Computed values

| crystal | space group | case | experiment | method | result |
|---|---|---|---|---|---|
| tetragonal B1 O4 Sb1 | I4<sub>1</sub>/amd, No. 141 | - | - | SevenNet-l3i5 (machine-learned potential) | lowest optical phonon at the zone centre (negative if imaginary) 167.2 cm⁻¹ |
| trigonal As2 Co1 Ni1 | P-3m1, No. 164 | - | - | PET-MAD-S 1.6 (machine-learned potential) | lowest optical phonon at the zone centre (negative if imaginary) 124.2 cm⁻¹ |
| rhombohedral Ag1 Cr1 S2 | R3m, No. 160 | - | - | PET-OMat-S (machine-learned potential) | lowest optical phonon at the zone centre (negative if imaginary) 28.43 cm⁻¹ |
| geikielite (MgTiO3) | R-3 | - | - | PBE | lowest optical phonon at the zone centre (negative if imaginary) 213.6 cm⁻¹ |
| tetragonal Ga1 N2 Sc1 | P4/mmm, No. 123 | - | - | PET-MAD-S 1.6 (machine-learned potential) | lowest optical phonon at the zone centre (negative if imaginary) 110.0 cm⁻¹ |
| rock-salt NaI | - | biaxial ε<sub>∥</sub> = +2.4%, (001) plane | unstrained NaI (Fm-3m): refractive index = 1.7745 (at 589 nm, 298 K); unstrained NaI (NaCl type, Fm-3m): electronic permittivity = 2.91 | PBEsol | lowest optical phonon at the zone centre (negative if imaginary) 94.34 cm⁻¹; mean electronic relative permittivity 3.416; long-wavelength refractive index (mean over directions) 1.848; birefringence (extraordinary less ordinary index) -0.003 |
| HfSiN2O | P21 | - | - | PBE | lowest optical phonon at the zone centre (negative if imaginary) 110.0 cm⁻¹; mean electronic relative permittivity 3.968; long-wavelength refractive index (mean over directions) 1.992 |
| S1 Se3 Sn1 Ti1 | - | freestanding sheet | - | LDA | lowest optical phonon at the zone centre (negative if imaginary) 57.70 cm⁻¹ |
| monoclinic Nb2 Re1 V1 | P2/m, No. 10 | uniaxial ε_[010] = +2%, ε<sub>⊥</sub> = 0 | - | PET-OMat-S (machine-learned potential) | lowest optical phonon at the zone centre (negative if imaginary) 136.7 cm⁻¹ |
| marcasite-type OsP2 | Pnnm | +1.6% uniaxial strain along [010] | - | PBE | lowest optical phonon at the zone centre (negative if imaginary) 150.5 cm⁻¹ |
| orthorhombic Hf2 N7 Nb4 Ti1 | Imm2, No. 44 | - | - | PET-MAD-S 1.6 (machine-learned potential) | lowest optical phonon at the zone centre (negative if imaginary) -121.1 cm⁻¹ |
| hexagonal Ba1 Mo1 S3 | P6<sub>3</sub>/mmc, No. 194 | - | - | PET-OMat-S (machine-learned potential) | lowest optical phonon at the zone centre (negative if imaginary) -57.33 cm⁻¹ |